DFT results

* adsorbed antimony cluster of 3 atoms on clean TiN(100), most stable three-dimensional or standing geometry: r2SCAN+rVV10 shortest Sb-Sb distance in the cluster 2.77 Å, nearest-neighbour distance to surface Ti 3.00 Å, total Bader charge of the cluster -0.85 e, Hirshfeld-partitioned net spin moment on the supported cluster 0.7 μ_B, adhesion energy of the cluster to the support, without cluster relaxation energy (positive = attractive) 2.18 eV